Computed values

At the DFT (r2SCAN) level, Y incorporated on the Ti sublattice in rutile (TiO2) (defect charge of -1) shows a q_Bader(O) averaged over 2 atoms 2.1 Å from the defect center of -1.19 e, a q_Bader(O) averaged over 4 atoms 2.2 Å from the defect center of -1.19 e, a q_Bader(Ti) averaged over 2 atoms 3.0 Å from the defect center of 2.32 e, a q_Bader(O) averaged over 4 atoms 3.4 Å from the defect center of -1.19 e and a q_Bader(Ti) averaged over 3 atoms 3.6 Å from the defect center of 2.33 e. At the DFT (r2SCAN) level, an O vacancy in amorphous In-Ga-Zn oxide (In:Ga:Zn = 1:3:2) (168-atom sample no. 6, Fermi level at the conduction band minimum, against ½O2) (remark: a learned potential made the glass; not checked against measurements) shows a formation energy of the most favorable site in the +2 charge state of 2.46 eV and a formation energy of the most favorable site in the 0 charge state of 2.73 eV.